Computed values

When H_ad on Ti5Si3(0001) (mixed Si/Ti termination) (lowest-energy site at a coverage of 2.1 H/nm²) is calculated with rev-vdW-DF2, the lowest of the three vibrational frequencies of H (host atoms fixed) is 802 cm⁻¹, the H local vibrational mode (LVM) frequency, middle of three, host frozen is 1126 cm⁻¹ and the highest of three vibrational eigenfrequencies with only the H atom free to move is 1135 cm⁻¹.

We ran rev-vdW-DF2 on subsurface interstitial H under the N-terminated ε-TaN(10-11) surface (H coverage 9.5 atoms/nm² (8 per cell), most weakly bound atom at its most stable subsurface site within 2.15 Å of the surface, the rest staying adsorbed) and found that its lowest of the three vibrational frequencies of H (host atoms fixed) is 1173 cm⁻¹, its H local vibrational mode (LVM) frequency, middle of three, host frozen is 1213 cm⁻¹ and its highest of three vibrational eigenfrequencies with only the H atom free to move is 1523 cm⁻¹.